DFT results

When BeCd3Se4 [I-42m, no. 121] is calculated with hybrid DFT (HSE06), the lowest zone-center optical phonon frequency (negative if imaginary) is 53.29 cm^-1.
Experiment gives Cu (Fm-3m) a plasma energy of 8.76 eV (Drude fit to optical data). We ran WC on copper and found that its density of electronic states g(E) within roughly 0.2 eV on either side of the Fermi level is 0.300 states/eV per atom, its mean Fermi velocity ⟨v_F⟩ is 10.85 10⁵ m/s, its ħω_p (directional average) is 9.053 eV and its orientation-averaged ρλ product is 6.554 10⁻¹⁶ Ω m².